Simulation summary

Compound; System; Functional; Si-H Wiberg bond order (bond to the leaving group); Intrinsic atomic orbital (IAO) charge on the Si center [e]; Leaving H atom charge (IAO) [e]
second transition state in the aqueous oxidation of the Si-H bond of SiH3-H by H2O2 with F⁻; "3 further explicit waters, etchant at 1 mol/L, its parts already together, multistep oxidation; at this point: H-O forms, Si-H breaks, O-O breaks and H transfer"; ωB97M-V/SMD//B3LYP-D4; 0.58; 0.77; -0.21